Simulation summary

compound, space group, case, functional, remark, result
Mg5Ag6Al, C2/m, "tin atom occupying a magnesium lattice site (site 3 of 3), 1 of 10 replaced", LDA, -, density of states within about 0.4 eV of the Fermi level 0.253 states/eV per atom
ordered PbS0.5Te0.5, C2/m, "(001)-oriented surface, film thickness 14.3 Å", HISS, -, calculated band gap 1.08 eV
RuGaF6, R-3, "neutral ruthenium vacancy, 32-atom supercell, referenced to the pure elements", HSE06, doubtful: it includes the strain energy of another functional's geometry, formation energy 5.15 eV
V2CuGa, P2_1/m, -, PET-OMat-S (machine-learned potential), without LO-TO splitting, highest zone-center phonon 296 cm⁻¹
Mg2NiGa8, Cmmm, "Pb substituting for Ga (site 2 of 3), 1 in 24", r²SCAN, -, density of states within about 0.4 eV of the Fermi level 0.349 states/eV per atom
ordered Mg0.2Cd0.6Zn0.2Te, R3m, -, PET-OMat-S+D3(BJ) (machine-learned potential), -, elastic constant C44 10.36 GPa; Poisson's ratio (Hill average) 0.361; longitudinal speed of sound in a polycrystal 3.250 km/s; transverse speed of sound in a polycrystal 1.516 km/s; elastic Debye temperature 158.4 K
La4B2O2N3, Cm, -, TPSS, doubtful: it includes the strain energy of another functional's geometry, energy of mixing from La4B2N5 and La4B2O5 in the C2/m structure -28.84 meV/atom
HfMoSi, P-62m, -, PET-OMAD-S (machine-learned potential), -, volume 16.1 Å³ per atom
L12 TaRh3, -, "iron atom occupying a rhodium lattice site, 1 of 24 replaced", PBEsol, -, density of states within about 0.4 eV of the Fermi level 0.637 states/eV per atom; spin polarisation near the Fermi level -2.15 %; net spin moment of the cell 1.858 μB; largest spin moment on one atom 2.003 μB
La2Rh3Ge, R-3m, "neutral lanthanum vacancy, 24-atom supercell, referenced to the pure elements", PET-OMat-S (machine-learned potential), -, formation energy 1.43 eV
Ga2SnI6, R3, -, MS0, -, calculated band gap 2.21 eV
Nb2V2C3, C2/m, -, PBEsol, -, bulk modulus 240 GPa
V2MoB6, P6/mmm, "tungsten atom occupying a vanadium lattice site, 1 of 6 replaced", PBEsol, -, substitution energy 1.88 eV
WNi9Sn2, P4/mmm, -, PBEsol, -, density of states within about 0.4 eV of the Fermi level 0.775 states/eV per atom
Sr2CuFeO3S, P4/nmm, "(100) surface, 9.6 Å film", PBEsol, doubtful: a reported test of magnetic order or of stability may not show what is said of it, magnetic moment 0.54 μB per atom
NbPdGa, I4mm, "(110)-oriented surface, film thickness 12.3 Å", r²SCAN, -, work function 4.29 eV